DFT-r2SCAN gives KPdNb7O19 (space group Pc) a net moment of 0.00 μB per atom.
DFT-PBEsol predicts that RbCa8Ga9Ta2WSi6O42 (space group C2) has a net moment of 0.00 μB per atom.
r2SCAN+U predicts that Ba3Mo2O9 (space group P63/mmc) has a net moment of 0.00 μB per atom.
DFT-r2SCAN gives B2AsP (space group I-42d) a net moment of 0.00 μB per atom.
HSE06+D3 predicts that In2P2Se3S5 (space group Cm) has a net moment of 0.00 μB per atom.
DFT-PBEsol gives Rh8H7 (space group Fm-3m) a net moment of 0.00 μB per atom.
DFT-r2SCAN predicts that Pd7B4 (space group C2/c) has a net moment of 0.00 μB per atom.
r2SCAN+rVV10 gives CsTaMoSe2S2 (space group Pmm2) a net moment of 0.00 μB per atom.
DFT-r2SCAN predicts that Ca3BN3 (space group P4/mmm) has a net moment of 0.00 μB per atom.
DFT-r2SCAN predicts that Ba4Mg(CN2)4F2 (space group P21/c) has a net moment of 0.00 μB per atom.
r2SCAN+U predicts that Mg4InV3P16O48 (space group P-1) (remark: the magnetic order is undecided) has a net moment of 0.06 μB per atom.
DFT-r2SCAN gives Ge9O16 (space group P1) a net moment of 0.00 μB per atom.
DFT-r2SCAN gives orthorhombic YNiO3 perovskite a net moment of 0.20 μB per atom.
r2SCAN+D4 gives Ge2Si5H2 (space group Cmcm) a net moment of 0.00 μB per atom.
r2SCAN+D4 predicts that H2TeO4 (space group P21/c) has a net moment of 0.00 μB per atom.
r2SCAN+rVV10 gives K2MgBr4 (space group I4/mmm) a net moment of 0.00 μB per atom.
DFT-PBEsol gives Ta4CN3 (space group P63/mmc) a net moment of 0.00 μB per atom.
r2SCAN+rVV10 gives PdCO3 (space group Pnma) a net moment of 0.00 μB per atom.
DFT-r2SCAN gives MnCo5Pt4 (space group C2) a net moment of 1.54 μB per atom.
r2SCAN+rVV10 gives La4Ir2Te (space group R-3m) a net moment of 0.00 μB per atom.
DFT-r2SCAN predicts that MoCo2Zn (space group Fm-3m) has a net moment of 0.50 μB per atom.
DFT-r2SCAN predicts that ordered CdSe0.25S0.75 (space group I-42m) has a net moment of 0.00 μB per atom.
r2SCAN+rVV10 predicts that BaPtSe2 (space group Cmcm) has a net moment of 0.00 μB per atom.
r2SCAN+rVV10 predicts that NaSbSe2 (space group R-3m) has a net moment of 0.00 μB per atom.
DFT-r2SCAN gives ThTeS (space group Pnma) a net moment of 0.00 μB per atom.
DFT-r2SCAN predicts that SrMo4Re2Se8 (space group P-1) has a net moment of 0.00 μB per atom.
r2SCANh gives Zn2Ta2O7 (space group C2/c) a net moment of 0.00 μB per atom.
r2SCAN+D4 predicts that Cu2TiTe4 (space group P-3m1) has a net moment of 0.00 μB per atom.
vdW-DF3-opt2 gives Pb5Sn5Se9S (space group Pmc21) a net moment of 0.00 μB per atom.
DFT-r2SCAN predicts that Tl2Pt2O7 (space group Fd-3m) has a net moment of 0.00 μB per atom.
DFT-r2SCAN predicts that NaZr2TaN4 (space group R-3m) has a net moment of 0.00 μB per atom.
DFT-r2SCAN predicts that SiC (space group Pnma) has a net moment of 0.00 μB per atom.